Simulation summary

With HSE12, we obtain for tetragonal Rb2CdF4 (#139) (remark: without LO-TO splitting) a highest optical phonon frequency at Γ of 403 1/cm.
With DFT-PBEsol, we obtain for MgSc3O (Pm-3m) (+1.5% shear strain between [110] and [001]) (remark: without LO-TO splitting) a highest optical phonon frequency at Γ of 421 1/cm.
Calculations on Ba3Hg2Cd2As4 (P-3m1) with WC yield a density of states within about 0.4 eV of the Fermi energy of 0.324 states/eV per atom.
Calculations on monoclinic ScInSb2Se6 (#6) with PET-OMat-S+D3(BJ) (machine-learned potential) yield a bulk modulus B of 36 GPa.
With DFT-PBEsol, we obtain for hexagonal CsCuS (#194) a formation enthalpy of -0.70 eV/atom.
Calculations on monoclinic PbSn5Te6 (#12) with DFT-HSE06 yield a calculated minimum direct energy gap of 0.384 eV.
With HSEsol, we obtain for tetragonal Y3AgZn2 (#123) a density of states within about 0.4 eV of the Fermi energy of 0.612 states/eV per atom.
With EAM (force field), we obtain for Ti2Ag (I4/mmm) (-1% uniaxial strain along [100]) a lowest ω_opt(Γ) (< 0 if imaginary) of 109.6 1/cm.